Simulation summary

## In2GaTe2Se [Immm, orthorhombic], +3% uniaxial strain along [010]
PET-MAD-S 1.6 (machine-learned potential) results
energy relative to the unstrained cell: 4.861 meV/atom
uniaxial stress, positive in tension: 1.850 GPa

## Ge2CO2 [I-4m2, tetragonal], -2.4% biaxial strain in the (001) plane
DFT (LDA) results
energy relative to the unstrained cell: 13.34 meV/atom
mean in-plane stress, positive in tension: -7.974 GPa

## CoPd [R-3m], +2% uniaxial strain along [0001], other dimensions held
MEAM (force field) results
energy relative to the unstrained cell: 8.512 meV/atom
uniaxial stress, positive in tension: 10.03 GPa

## ordered GaP0.5As0.5 [P3m1, trigonal], +0.8% biaxial strain in the (0001) plane
GFN1-xTB (tight binding) results
energy relative to the unstrained cell: 1.305 meV/atom
mean in-plane stress, positive in tension: 1.108 GPa

## Ba2ZrTiO6 [Pmm2, orthorhombic], -2.25% biaxial strain in the (001) plane, other dimensions held
MACE-MPA-0 (machine-learned potential) results
energy relative to the unstrained cell: 17.83 meV/atom
mean in-plane stress, positive in tension: -9.300 GPa

## Si3Ge2Sn [Imm2, orthorhombic], +2.4% biaxial strain in the (001) plane, other dimensions held
PET-OMAD-S (machine-learned potential) results
energy relative to the unstrained cell: 12.25 meV/atom
mean in-plane stress, positive in tension: 3.365 GPa

## ZrTi3N4 [R-3m], +1.6% biaxial strain in the (0001) plane, other dimensions held
GFN1-xTB (tight binding) results
energy relative to the unstrained cell: 9.143 meV/atom
mean in-plane stress, positive in tension: 8.133 GPa

## SbPO5 [C2/c, monoclinic], +3.6% shear strain between [010] and [100]
PET-OMAD-S (machine-learned potential) results
energy relative to the unstrained cell: 2.431 meV/atom
shear stress: 1.710 GPa

## ordered CdSe0.25Te0.75 [R3m, rhombohedral], +2% biaxial strain in the (10-10) plane
optB88-vdW results
energy relative to the unstrained cell: 4.609 meV/atom
mean in-plane stress, positive in tension: 1.040 GPa

## Mg2GeO2Se2 [Cm, monoclinic], -3% uniaxial strain along [010]
DFT-PBEsol results
energy relative to the unstrained cell: 4.976 meV/atom
uniaxial stress, positive in tension: -2.486 GPa

## β′-MoO3 [P21/c, monoclinic], +1% biaxial strain in the (001) plane
DFT (r2SCAN) results
remark: doubtful: the cell may not be fully relaxed
energy relative to the unstrained cell: 1.439 meV/atom
mean in-plane stress, positive in tension: 0.811 GPa

## ordered In0.5Ga0.5P [P3m1, trigonal], +0.8% uniaxial strain along [0001]
GFN1-xTB (tight binding) results
energy relative to the unstrained cell: 0.614 meV/atom
uniaxial stress, positive in tension: 1.015 GPa